First-principles data

gaseous Mg(SiMe3)2, name: bis(trimethylsilyl)magnesium; ωB97M-V//ωB97X-D3(BJ); Mg 3s component of the MO hosting the attached electron after geometry relaxation of the anion 37 %; Si 3p component of the MO hosting the attached electron after geometry relaxation of the anion 16 %; Si 3s component of the MO hosting the attached electron after geometry relaxation of the anion 8 %; portion of the geometry-optimised anion's extra-electron orbital falling outside the shells occupied in the free atoms 33 %; √⟨r²⟩ of the excess-electron orbital at the anion's equilibrium structure 2.7 Å
gaseous Mg(OH)(dmap), name: (1-dimethylamino-2-propoxo)(hydroxo)magnesium; ωB97M-V//ωB97X-D3(BJ) (remark: the ion is at best metastable); Mg 3s component of the MO hosting the attached electron after geometry relaxation of the anion 44 %; portion of the geometry-optimised anion's extra-electron orbital falling outside the shells occupied in the free atoms 45 %; √⟨r²⟩ of the excess-electron orbital at the anion's equilibrium structure 3.2 Å